At the PET-OMat-S (machine-learned potential) level, Ga substituting for Sn in SnGeSi8 [R3m] (1 in 4) shows a substitution energy of -0.40 eV.
At the LAK level, Bi substituting for Sn in SnZrSe4 [P-3m1] (1 in 4) (remark: doubtful: it includes the strain energy of another functional's geometry) shows a substitution energy of 1.16 eV.
At the optB88-vdW level, a substitutional N dopant in C [Fmmm] (1 in 64) (remark: doubtful: it includes the strain energy of another functional's geometry) shows a substitution energy of 0.30 eV.
At the GGA-PBE level, Bi substituting for Se (site 2 of 4) in Ga4FeAgSe8 [P1] (1 in 16) shows a substitution energy of 1.11 eV.
At the r2SCAN+rVV10 level, As substituting for P (next to 2 Ga and 2 In) in In3GaP4 [Amm2] (under +2.25% of biaxial strain in the (001) plane, 1 in 16) (remark: doubtful: it includes the strain energy of another functional's geometry) shows a substitution energy of -0.09 eV.
According to GGA-PBEsol, P substituting for Si (site 1 of 3) in SnSiC2 [P3m1] (1 in 9) has a substitution energy of 1.82 eV.
According to AM05, As substituting for Sn in SnGe3 [Fmm2] (1 in 8) (remark: doubtful: it includes the strain energy of another functional's geometry) has a substitution energy of 0.34 eV.
At the MACE-MPA-0 (machine-learned potential) level, Ga substituting for Mg in MgCu4Sn [F-43m] (1 in 4) shows a substitution energy of 0.79 eV.
At the PET-OMAD-S (machine-learned potential) level, Zn substituting for B in BAl3P2As2 [P3m1] (1 in 4) shows a substitution energy of -0.81 eV.
At the GGA-PBEsol level, O substituting for N (site 4 of 5) in GaIn2Sc2N5 [Cm] (1 in 15) shows a substitution energy of -1.80 eV.
At the r2SCAN+rVV10 level, vanadium substituting for Mo in Al6MoTi [C2/m] (1 in 6) (remark: doubtful: it includes the strain energy of another functional's geometry) shows a substitution energy of 0.11 eV.
At the PBE+D3(BJ) level, S substituting for Se (site 3 of 4) in In2TeSe [P1] (1 in 8) shows a substitution energy of -0.17 eV.
According to r²SCAN, Sb substituting for Ti in Ti2ZrPb3O9 [Cmm2] (1 in 4) has a substitution energy of 7.05 eV.
According to r2SCAN+rVV10, Al substituting for Zn in ZnMg3O4 [Pm-3m] (1 in 8) has a substitution energy of -1.23 eV.
At the PET-OMAD-S (machine-learned potential) level, V substituting for Ta (next to 6 N) in Ta3CN2 [P-6m2] (1 in 12) shows a substitution energy of 0.38 eV.
At the r2SCAN+SOC level, Sn substituting for Ta (site 2 of 2) in Nb4Ta2C3 [Cm] (1 in 6) (remark: doubtful: it includes the strain energy of another functional's geometry) shows a substitution energy of 3.01 eV.
At the GGA-PBE level, Cd substituting for Ag in Ga2Li3Ag3 [P-6m2] (1 in 9) (remark: doubtful: it includes the strain energy of another functional's geometry) shows a substitution energy of -0.05 eV.
At the GGA-PBEsol level, Hg substituting for Ga in Al3GaP3As [Pmm2] (1 in 4) (remark: doubtful: it includes the strain energy of another functional's geometry) shows a substitution energy of 1.83 eV.
According to LDA, Zn substituting for In in InTi2N [P63/mmc] (1 in 8) (remark: doubtful: it includes the strain energy of another functional's geometry) has a substitution energy of 0.16 eV.
According to GGA-PBE, Fe substituting for Hf in HfBaO2S [P4mm] (1 in 8) (remark: doubtful: it includes the strain energy of another functional's geometry) has a substitution energy of 7.70 eV.
At the GGA-PBE level, Sb substituting for Sn (site 2 of 2) in Sn2GeSiO8 [Cmm2] (1 in 4) (remark: doubtful) shows a substitution energy of 1.58 eV.
According to GGA-PBEsol, S substituting for F in CaF2 [Fm-3m] (1 in 32) has a substitution energy of 7.22 eV.
At the r²SCAN level, Al substituting for Ge (site 2 of 2) in Ge3SiO8 [C2] (1 in 6) (remark: doubtful) shows a substitution energy of -0.92 eV.
At the MS2 level, Al substituting for Pb in a sheet of PbSb2Te4 (1 in 4) (remark: doubtful: it includes the strain energy of another functional's geometry) shows a substitution energy of 0.58 eV.
According to PBEsol+D3, N substituting for C (site 1 of 2) in SiC [Cmc21] (under +2% of biaxial strain in the (11-20) plane, 1 in 16) (remark: doubtful: it includes the strain energy of another functional's geometry) has a substitution energy of -0.59 eV.
At the revPBE level, Cl substituting for S (site 1 of 3) in ZnS [R3m] (1 in 12) (remark: doubtful: it includes the strain energy of another functional's geometry) shows a substitution energy of 1.75 eV.
According to GGA-PBEsol, Ga substituting for Ge (site 1 of 6) in Ge6STe5 [P1] (1 in 12) has a substitution energy of -0.10 eV.
According to GGA-PBEsol, Hf substituting for Ge (site 2 of 2) in ZrGe3O8 [Immm] (1 in 6) has a substitution energy of -5.26 eV.
At the GGA-PBEsol level, Ga substituting for Al in Al2Ru [P4/mmm] (1 in 16) (remark: doubtful) shows a substitution energy of 0.21 eV.
According to MS2, As substituting for Ge (site 2 of 3) in Ge3Si7 [R3m] (1 in 9) (remark: doubtful: it includes the strain energy of another functional's geometry) has a substitution energy of 0.66 eV.
According to GGA-PBEsol, As substituting for P (8-fold site) in WP2 [C2/m] (1 in 24) has a substitution energy of 0.63 eV.
According to PET-OMat-S+D3(BJ) (machine-learned potential), Pb substituting for Bi in BiSbBr6 [R3] (1 in 4) has a substitution energy of 0.15 eV.